{"formula": "HfSi2Zr2", "sg": "P4/mbm, tetragonal", "xc": "DFT (r2SCAN)", "ω_p [eV]": 3.38, "rms Fermi velocity ⟨v_F²⟩^(1/2) [×10⁵ m/s]": 3.36, "product of resistivity and mean free path [×10⁻¹⁶ Ω m²]": 15.1, "ω_p,min [eV]": 3.10, "maximum Drude plasma frequency [eV]": 3.86, "resistivity–mean free path product along the best axis [×10⁻¹⁶ Ω m²]": 11.7}
{"formula": "NiTi3", "sg": "Cmcm, orthorhombic", "xc": "DFT (r2SCAN)", "V/N [A^3/atom]": 15.2}
{"formula": "BrF2HgK", "sg": "P2_1/m, monoclinic", "xc": "r2SCAN+rVV10", "E_above_hull [meV per atom]": 32, "energy of cohesion [eV/atom]": 2.82, "mass per unit volume [g/cm3]": 5.27, "E_form (SOC) [eV/atom]": -1.830}
{"formula": "CaCu2Eu2O6", "sg": "C2/c, monoclinic", "xc": "r2SCAN+U", "ω_p [eV]": 0.31, "rms Fermi velocity ⟨v_F²⟩^(1/2) [×10⁵ m/s]": 0.62, "product of resistivity and mean free path [×10⁻¹⁶ Ω m²]": 402, "ω_p,min [eV]": 0.14, "maximum Drude plasma frequency [eV]": 0.39, "resistivity–mean free path product along the best axis [×10⁻¹⁶ Ω m²]": 271}
{"formula": "BGe2Zr6", "sg": "P-62m, hexagonal", "xc": "DFT (r2SCAN)", "remark": "metallic, and in good metals electrons carry most of the heat", "B/G": 1.58, "longitudinal wave speed c_L [km s⁻¹]": 5.95, "transverse sound velocity [km s⁻¹]": 3.49, "v_m [km s⁻¹]": 3.87, "T_D [K]": 431, "minimum lattice thermal conductivity [W/(m·K)]": 1.0}
{"formula": "Ca3Cu2Si3", "sg": "Cmcm, orthorhombic", "xc": "DFT (r2SCAN)", "K_0 [GPa]": 60}
{"formula": "SrAu10In2", "sg": "Fmmm", "xc": "DFT (r2SCAN)", "modulus of the indium nuclear quadrupole coupling e²Qq/h [MHz]": 63.0, "max. NQR freq. (In) [MHz]": 9.64}
{"formula": "In2Li2Mg2NiPt", "sg": "P-4m2, tetragonal", "xc": "DFT (r2SCAN)", "EFG tensor eigenvalue V_zz for Mg [×10²¹ V/m²]": 0.37, "asymmetry parameter of the electric field gradient at Mg": 0.95, "modulus of the magnesium nuclear quadrupole coupling e²Qq/h [MHz]": 1.79, "max. NQR freq. (Mg) [MHz]": 0.478, "EFG tensor eigenvalue V_zz for In [×10²¹ V/m²]": 1.24, "asymmetry parameter of the electric field gradient at In": 0.95}
{"formula": "CaGeO12S3", "sg": "R3c, rhombohedral", "xc": "DFT (r2SCAN)", "B/G": 2.20, "longitudinal wave speed c_L [km s⁻¹]": 6.26, "transverse sound velocity [km s⁻¹]": 3.33, "v_m [km s⁻¹]": 3.72, "T_D [K]": 467, "minimum lattice thermal conductivity [W/(m·K)]": 1.3}
{"formula": "Cl6CsVZn", "sg": "C2, monoclinic", "xc": "r2SCAN+U+rVV10", "shortest V–Cl bond length [Å]": 2.37, "shortest Zn–Cl bond length [Å]": 2.43, "shortest Cs–Cl bond length [Å]": 3.41}
{"formula": "AgSe4Y5", "sg": "C2/m, monoclinic", "xc": "DFT (r2SCAN)", "V/N [A^3/atom]": 24.5}
{"formula": "Pd3Au2In4", "sg": "C2/m", "xc": "DFT (r2SCAN)", "5p orbital population per In atom (occupied states)": 2.0, "centre of gravity of the occupied In 5p states with respect to the Fermi energy [eV]": -3.82}
{"formula": "Cu2LaY", "sg": "Amm2, orthorhombic", "xc": "DFT (r2SCAN)", "mean Bader basin volume V_Bader of La [Å3]": 25.1, "mean Bader basin volume V_Bader of Y [Å3]": 18.9, "mean Bader basin volume V_Bader of Cu [Å3]": 24.5}
{"formula": "bixbyite O3Y2", "xc": "DFT (r2SCAN)", "energy offset between the first and second valence bands [eV]": 0.00}
{"formula": "SiTe", "sg": "C2, monoclinic", "xc": "r2SCAN+rVV10", "CBM effective mass [m_0]": 0.38}
{"formula": "In9ScY2", "sg": "P4/mmm, tetragonal", "xc": "DFT (r2SCAN)", "density of states at the Fermi level [per eV per atom]": 0.47}